First-principles data

Calculations on an O atom (bonded to 1 In and 2 Zn; 1.76 Å from the defect) at interstitial H (charge +1; as a hydroxyl; nearest metals Zn at 2.2 Å, Zn at 2.4 Å, Zn at 2.4 Å, Zn at 2.7 Å and In at 2.7 Å) in non-crystalline In-Zn oxide of metal composition In:Zn = 1:5 with r2SCAN (remark: not checked against measurements; a learned potential made the glass; includes a lasting rearrangement of the glass; without the cell's charged background, about 0.2 eV higher per unit of positive charge; with the core hole its sign may differ) yield an initial-state O 1s binding-energy shift (relative to its element's mean in the defect-free film) of -0.16 eV and an initial-state O 1s binding-energy shift (relative to the same atom without the defect) of 0.45 eV.

Calculations on an O atom (bonded to 2 Ga and 1 Zn; 3.76 Å from the defect) at an O vacancy holding one H (charge +1; as H on metal; the missing O was bonded to 2 Ga and 1 Zn; nearest metals Ga at 1.7 Å, Zn at 2.2 Å, Ga at 2.2 Å, Zn at 2.8 Å and Ga at 3.2 Å) in amorphous In-Ga-Zn oxide (In:Ga:Zn = 2:3:1) with r2SCAN (remark: not checked against measurements; a learned potential made the glass; includes a lasting rearrangement of the glass; without the cell's charged background, about 0.2 eV higher per unit of positive charge; with the core hole its sign may differ) yield an initial-state O 1s binding-energy shift (relative to its element's mean in the defect-free film) of 0.04 eV and an initial-state O 1s binding-energy shift (relative to the same atom without the defect) of 0.18 eV.

With r2SCAN, we obtain for an O atom (bonded to 1 In and 2 Ga; 2.78 Å from the defect) at interstitial H (charge +1; as a hydroxyl; nearest metals Ga at 2.3 Å, Ga at 2.6 Å, In at 2.7 Å, Ga at 2.8 Å and In at 3.0 Å) in amorphous InGaZnO_x (In/Ga/Zn molar ratio 1/2/1) (remark: not checked against measurements; a learned potential made the glass; without the cell's charged background, about 0.2 eV higher per unit of positive charge; with the core hole its sign may differ) an initial-state O 1s binding-energy shift (relative to its element's mean in the defect-free film) of -0.05 eV and an initial-state O 1s binding-energy shift (relative to the same atom without the defect) of 0.34 eV.

Calculations on an O atom (bonded to 2 In and 2 Ga; to 1 In and 2 Ga without the defect; 2.73 Å from the defect) at interstitial H (charge -1; as a hydroxyl; nearest metals Ga at 2.5 Å, In at 2.5 Å, In at 2.9 Å, In at 2.9 Å and Ga at 2.9 Å) in non-crystalline In-Ga oxide of metal composition In:Ga = 2:1 with r2SCAN (remark: not checked against measurements; a learned potential made the glass; metals trap two of the electrons, and in HSE06 such forms are almost never as stable as charge +1; includes a lasting rearrangement of the glass; without the cell's charged background, about 0.2 eV higher per unit of positive charge; with the core hole its sign may differ) yield an initial-state O 1s binding-energy shift (relative to its element's mean in the defect-free film) of 0.44 eV and an initial-state O 1s binding-energy shift (relative to the same atom without the defect) of 0.10 eV.

With r2SCAN, we obtain for an O atom (bonded to 2 In and 2 Zn; 3.96 Å from the defect) at an O vacancy with one H 2.1 Å away (charge -1; as H on metal; the missing O was bonded to 2 Ga and 1 Zn; the metals nearest to the vacant site are Ga at 1.4 Å, Ga at 1.4 Å, Zn at 2.1 Å, In at 3.1 Å and Zn at 3.1 Å) in amorphous InGaZnO_x (In/Ga/Zn molar ratio 1/1/2) (remark: not checked against measurements; a learned potential made the glass; metals trap two of the electrons, and in HSE06 such forms are almost never as stable as charge +1; without the cell's charged background, about 0.2 eV higher per unit of positive charge; with the core hole its sign may differ) an initial-state O 1s binding-energy shift (relative to its element's mean in the defect-free film) of -0.15 eV and an initial-state O 1s binding-energy shift (relative to the same atom without the defect) of 0.07 eV.

Calculations on an O atom (bonded to 1 Ga and 3 Zn; 3.17 Å from the defect) at an O vacancy holding two H (charge 0; as two H on metals; the missing O was bonded to 1 Ga and 2 Zn; nearest metals Ga at 1.8 Å, Zn at 2.0 Å, Zn at 2.1 Å, Zn at 2.8 Å and Zn at 3.7 Å) in non-crystalline Ga-Zn oxide of metal composition Ga:Zn = 1:1 with r2SCAN (remark: not checked against measurements; a learned potential made the glass; with the core hole its sign may differ) yield an initial-state O 1s binding-energy shift (relative to its element's mean in the defect-free film) of -0.25 eV and an initial-state O 1s binding-energy shift (relative to the same atom without the defect) of 0.08 eV.

With r2SCAN, we obtain for an O atom (of a hydroxyl; neighbours Ga at 2.01 Å (which has 5 O), Ga at 2.11 Å (5 O), Zn at 2.19 Å (4 O); H at 0.967 Å; 0.97 Å from the defect) at interstitial H (charge -1; as a hydroxyl; nearest metals Ga at 2.5 Å, Zn at 2.6 Å, Ga at 2.7 Å, Zn at 2.8 Å and Ga at 3.0 Å) in non-crystalline Ga-Zn oxide of metal composition Ga:Zn = 5:1 (remark: not checked against measurements; a learned potential made the glass; metals trap two of the electrons; without the cell's charged background, about 0.2 eV higher per unit of positive charge; with the core hole its sign may differ) an initial-state O 1s binding-energy shift (relative to its element's mean in the defect-free film) of 0.34 eV and an initial-state O 1s binding-energy shift (relative to the same atom without the defect) of 0.40 eV.

Calculations on an O atom (bonded to 3 In and 1 Zn; 2.71 Å from the defect) at an O vacancy with one H 2.1 Å away (charge -1; as H on metal; the missing O was bonded to 3 In; the metals nearest to the vacant site are In at 1.8 Å, In at 2.1 Å, In at 2.5 Å, In at 3.7 Å and In at 3.7 Å) in amorphous In-Ga-Zn oxide (In:Ga:Zn = 3:1:2) with r2SCAN (remark: not checked against measurements; a learned potential made the glass; the structure isn't a minimum in HSE06; it may ionize in a larger cell; metals trap two of the electrons, and in HSE06 such forms are almost never as stable as charge +1; without the cell's charged background, about 0.2 eV higher per unit of positive charge; with the core hole its sign may differ) yield an initial-state O 1s binding-energy shift (relative to its element's mean in the defect-free film) of -0.14 eV and an initial-state O 1s binding-energy shift (relative to the same atom without the defect) of 0.09 eV.

Calculations on an O atom (bonded to 2 Ga and 1 Zn; 1.97 Å from the defect) at interstitial H (charge -1; as a hydroxyl; nearest metals Ga at 2.4 Å, Ga at 2.5 Å, Ga at 2.6 Å, Ga at 2.8 Å and Zn at 3.0 Å) in amorphous Ga-Zn oxide (Ga:Zn = 2:1) with r2SCAN (remark: not checked against measurements; a learned potential made the glass; metals trap two of the electrons; includes a lasting rearrangement of the glass; without the cell's charged background, about 0.2 eV higher per unit of positive charge; with the core hole its sign may differ) yield an initial-state O 1s binding-energy shift (relative to its element's mean in the defect-free film) of 0.01 eV and an initial-state O 1s binding-energy shift (relative to the same atom without the defect) of 0.17 eV.

With r2SCAN, we obtain for an O atom (bonded to 1 In and 2 Ga; 2.69 Å from the defect) at an O vacancy holding one H (charge +1; as H on metal; the missing O was bonded to 2 In and 2 Ga; nearest metals Ga at 1.8 Å, Ga at 2.1 Å, In at 2.5 Å, In at 2.6 Å and In at 3.6 Å) in amorphous InGaZnO_x (In/Ga/Zn molar ratio 3/2/1) (remark: not checked against measurements; a learned potential made the glass; without the cell's charged background, about 0.2 eV higher per unit of positive charge; with the core hole its sign may differ) an initial-state O 1s binding-energy shift (relative to its element's mean in the defect-free film) of 0.37 eV and an initial-state O 1s binding-energy shift (relative to the same atom without the defect) of 0.11 eV.

With r2SCAN, we obtain for an O atom (bonded to 1 In and 2 Ga; 3.43 Å from the defect) at two interstitial H from a split H2 (charge 0; as one H on metal and a hydroxyl; the metals nearest to either H are Zn at 1.9 Å, In at 1.9 Å, Ga at 2.4 Å, In at 2.5 Å and Zn at 3.2 Å) in amorphous InGaZnO4 of low density (4.75 g/cm³) (remark: not checked against measurements; a learned potential made the glass; with the core hole its sign may differ) an initial-state O 1s binding-energy shift (relative to its element's mean in the defect-free film) of 0.28 eV and an initial-state O 1s binding-energy shift (relative to the same atom without the defect) of -0.07 eV.

With r2SCAN, we obtain for an O atom (bonded to 2 In and 2 Zn; 2.46 Å from the defect) at an O vacancy holding two H (charge 0; as two H on metals; the missing O was bonded to 2 In and 2 Zn; nearest metals In at 2.1 Å, Zn at 2.2 Å, Zn at 2.4 Å, In at 2.8 Å and Zn at 3.0 Å) in amorphous In-Zn oxide (In:Zn = 1:2) (remark: not checked against measurements; a learned potential made the glass; includes a lasting rearrangement of the glass; with the core hole its sign may differ) an initial-state O 1s binding-energy shift (relative to its element's mean in the defect-free film) of 0.23 eV and an initial-state O 1s binding-energy shift (relative to the same atom without the defect) of 0.42 eV.

Calculations on an O atom (bonded to 3 Ga; 2.77 Å from the defect) at interstitial H (charge -1; as a hydroxyl; nearest metals Ga at 2.4 Å, Ga at 2.6 Å, Ga at 3.0 Å, Ga at 3.4 Å and Ga at 3.4 Å) in amorphous Ga2O3 with r2SCAN (remark: not checked against measurements; a learned potential made the glass; metals trap two of the electrons; includes a lasting rearrangement of the glass; without the cell's charged background, about 0.2 eV higher per unit of positive charge; with the core hole its sign may differ) yield an initial-state O 1s binding-energy shift (relative to its element's mean in the defect-free film) of -0.09 eV and an initial-state O 1s binding-energy shift (relative to the same atom without the defect) of 0.14 eV.

Calculations on an O atom (bonded to 1 In and 2 Ga; 3.05 Å from the defect) at interstitial H (charge +1; as a hydroxyl; nearest metals Ga at 2.3 Å, Ga at 2.4 Å, Zn at 2.5 Å, Zn at 2.6 Å and Ga at 3.1 Å) in amorphous InGaZnO_x (In/Ga/Zn molar ratio 1/4/1) with r2SCAN (remark: not checked against measurements; a learned potential made the glass; without the cell's charged background, about 0.2 eV higher per unit of positive charge; with the core hole its sign may differ) yield an initial-state O 1s binding-energy shift (relative to its element's mean in the defect-free film) of 0.13 eV and an initial-state O 1s binding-energy shift (relative to the same atom without the defect) of 0.15 eV.

Calculations on an O atom (bonded to 5 Zn; 3.83 Å from the defect) at an O vacancy holding one H (charge -1; as H on metal; the missing O was bonded to 4 Zn; nearest metals Zn at 1.6 Å, Zn at 1.8 Å, Zn at 1.8 Å, Zn at 2.5 Å and Zn at 3.4 Å) in non-crystalline Ga-Zn oxide of metal composition Ga:Zn = 1:5 with r2SCAN (remark: not checked against measurements; a learned potential made the glass; metals trap two of the electrons, and in HSE06 such forms are almost never as stable as charge +1; without the cell's charged background, about 0.2 eV higher per unit of positive charge; with the core hole its sign may differ) yield an initial-state O 1s binding-energy shift (relative to its element's mean in the defect-free film) of -0.45 eV and an initial-state O 1s binding-energy shift (relative to the same atom without the defect) of -0.04 eV.

Calculations on an O atom (bonded to 1 In and 2 Ga; 2.91 Å from the defect) at interstitial H (charge -1; as a hydroxyl; nearest metals Ga at 2.5 Å, Ga at 2.6 Å, In at 2.8 Å, In at 3.0 Å and In at 3.1 Å) in non-crystalline In-Ga oxide of metal composition In:Ga = 1:2 with r2SCAN (remark: not checked against measurements; a learned potential made the glass; metals trap two of the electrons, and in HSE06 such forms are almost never as stable as charge +1; includes a lasting rearrangement of the glass; without the cell's charged background, about 0.2 eV higher per unit of positive charge; with the core hole its sign may differ) yield an initial-state O 1s binding-energy shift (relative to its element's mean in the defect-free film) of -0.34 eV and an initial-state O 1s binding-energy shift (relative to the same atom without the defect) of -0.24 eV.

With r2SCAN, we obtain for an O atom (bonded to 3 In and 1 Ga; 2.95 Å from the defect) at an O vacancy (charge 0; the missing O was bonded to 4 In; nearest metals In at 1.7 Å, In at 2.3 Å, In at 2.6 Å, In at 2.7 Å and Ga at 2.9 Å) in non-crystalline In-Ga oxide of metal composition In:Ga = 3:1 (remark: not checked against measurements; a learned potential made the glass; it may ionize in a larger cell; with the core hole its sign may differ) an initial-state O 1s binding-energy shift (relative to its element's mean in the defect-free film) of 0.17 eV and an initial-state O 1s binding-energy shift (relative to the same atom without the defect) of 0.06 eV.

Calculations on an O atom (bonded to 1 In and 2 Ga; 3.60 Å from the defect) at interstitial H (charge -1; as H on metal; nearest metals In at 1.8 Å, Ga at 2.9 Å, Ga at 3.0 Å, Ga at 3.2 Å and Ga at 3.3 Å) in non-crystalline In-Ga oxide of metal composition In:Ga = 1:1 with r2SCAN (remark: not checked against measurements; a learned potential made the glass; usually not the lowest form at this charge; without the cell's charged background, about 0.2 eV higher per unit of positive charge; with the core hole its sign may differ) yield an initial-state O 1s binding-energy shift (relative to its element's mean in the defect-free film) of 0.27 eV and an initial-state O 1s binding-energy shift (relative to the same atom without the defect) of -0.03 eV.

With r2SCAN, we obtain for an O atom (bonded to 3 In; 3.77 Å from the defect) at an O vacancy holding one H (charge -1; as H on metal; the missing O was bonded to 3 In; nearest metals In at 1.4 Å, In at 2.2 Å, In at 2.6 Å, In at 3.6 Å and Ga at 3.8 Å) in amorphous InGaZnO_x (In/Ga/Zn molar ratio 4/1/1) (remark: not checked against measurements; a learned potential made the glass; metals trap two of the electrons, and in HSE06 such forms are almost never as stable as charge +1; includes a lasting rearrangement of the glass; without the cell's charged background, about 0.2 eV higher per unit of positive charge; with the core hole its sign may differ) an initial-state O 1s binding-energy shift (relative to its element's mean in the defect-free film) of -0.23 eV and an initial-state O 1s binding-energy shift (relative to the same atom without the defect) of 0.17 eV.

With r2SCAN, we obtain for an O atom (bonded to 2 In and 2 Zn; 3.35 Å from the defect) at interstitial H (charge -1; as H on metal; nearest metals Zn at 1.7 Å, In at 2.1 Å, In at 3.0 Å, Zn at 3.3 Å and In at 3.9 Å) in amorphous In-Zn oxide (In:Zn = 2:1) (remark: not checked against measurements; a learned potential made the glass; usually not the lowest form at this charge; without the cell's charged background, about 0.2 eV higher per unit of positive charge; with the core hole its sign may differ) an initial-state O 1s binding-energy shift (relative to its element's mean in the defect-free film) of -0.13 eV and an initial-state O 1s binding-energy shift (relative to the same atom without the defect) of -0.17 eV.

With r2SCAN, we obtain for an O atom (bonded to 1 Ga and 3 Zn; 2.77 Å from the defect) at an O vacancy holding one H (charge -1; as H on metal; the missing O was bonded to 4 Zn; nearest metals Zn at 1.7 Å, Zn at 2.0 Å, Zn at 2.3 Å, Zn at 2.7 Å and Zn at 3.3 Å) in non-crystalline Ga-Zn oxide of metal composition Ga:Zn = 1:2 (remark: not checked against measurements; a learned potential made the glass; it may ionize in a larger cell; metals trap two of the electrons, and in HSE06 such forms are almost never as stable as charge +1; includes a lasting rearrangement of the glass; without the cell's charged background, about 0.2 eV higher per unit of positive charge; with the core hole its sign may differ) an initial-state O 1s binding-energy shift (relative to its element's mean in the defect-free film) of -0.26 eV and an initial-state O 1s binding-energy shift (relative to the same atom without the defect) of -0.24 eV.

Calculations on an O atom (bonded to 2 Ga and 1 Zn; 3.50 Å from the defect) at an O vacancy holding two H (charge +2; as one H on metal and a hydroxyl; the missing O was bonded to 1 Ga and 3 Zn; nearest metals Zn at 1.8 Å, Zn at 1.9 Å, Ga at 2.2 Å, Zn at 2.9 Å and Ga at 3.3 Å) in amorphous InGaZnO_x (In/Ga/Zn molar ratio 1/3/2) with r2SCAN (remark: not checked against measurements; a learned potential made the glass; without the cell's charged background, about 0.2 eV higher per unit of positive charge; with the core hole its sign may differ) yield an initial-state O 1s binding-energy shift (relative to its element's mean in the defect-free film) of 0.29 eV and an initial-state O 1s binding-energy shift (relative to the same atom without the defect) of 0.08 eV.

With r2SCAN, we obtain for an O atom (bonded to 4 In; 3.87 Å from the defect) at an O vacancy holding one H (charge -1; as H on metal; the missing O was bonded to 3 In and 1 Zn; nearest metals In at 2.0 Å, Zn at 2.4 Å, In at 2.4 Å, In at 2.5 Å and Zn at 2.9 Å) in amorphous InGaZnO_x (In/Ga/Zn molar ratio 2/1/3) (remark: not checked against measurements; a learned potential made the glass; metals trap two of the electrons, and in HSE06 such forms are almost never as stable as charge +1; includes a lasting rearrangement of the glass; without the cell's charged background, about 0.2 eV higher per unit of positive charge; with the core hole its sign may differ) an initial-state O 1s binding-energy shift (relative to its element's mean in the defect-free film) of 0.17 eV and an initial-state O 1s binding-energy shift (relative to the same atom without the defect) of 0.11 eV.

With r2SCAN, we obtain for an O atom (bonded to 3 In and 1 Zn; 2.96 Å from the defect) at two interstitial H from a split H2 (charge 0; as one H on metal and a hydroxyl; the metals nearest to either H are In at 1.8 Å, Zn at 2.3 Å, Zn at 2.4 Å, In at 2.8 Å and In at 2.8 Å) in non-crystalline In-Zn oxide of metal composition In:Zn = 5:1 (remark: not checked against measurements; a learned potential made the glass; with the core hole its sign may differ) an initial-state O 1s binding-energy shift (relative to its element's mean in the defect-free film) of 0.11 eV and an initial-state O 1s binding-energy shift (relative to the same atom without the defect) of -0.26 eV.